Simulation summary

Task: estimate the r2SCAN meta-GGA result for Al<sub>4</sub>BNSb<sub>4</sub> [R3m].
Answer: theoretical density 4.476 g/cm^3, mean NN distance 2.335 Å, unit-cell edge length a 3.996 Å, cell length c 49.89 Å and mean first-shell distance at the Sb site 2.534 Å

Q: What does r2SCAN meta-GGA give for Ag<sub>3</sub>Bi [Pmmn]?
A: The theoretical density is 10.71 g/cm^3, the mean NN distance is 2.930 Å, the unit-cell edge length a is 4.780 Å, the cell length b is 6.042 Å, the cell length c is 5.719 Å and the mean Bi-site bond distance (CN = 12) is 3.135 Å.